First-principles data

[DFT (PBEsol)] HgZn4Te5 (space group Imm2): electron effective mass m* = 0.06 mₑ
[DFT (PBEsol)] Ba₂S₃Sn (space group #15): electron effective mass m* = 0.62 mₑ
[LAK] KO₂Rb₅Te (space group #123): electron effective mass m* = 0.38 mₑ
[DFT-LDA] AlInS₃ (space group #155): electron effective mass m* = 0.13 mₑ
[TASK] ScInY2N4 (space group Cm): electron effective mass m* = 0.41 mₑ
[MS2] B₄InN₅ (space group #44): electron effective mass m* = 0.50 mₑ
[WC] Cl₄CsF₂KMn (space group #119): electron effective mass m* = 1.19 mₑ
[TASK] La₂O₆PdZn (space group #148): electron effective mass m* = 1.56 mₑ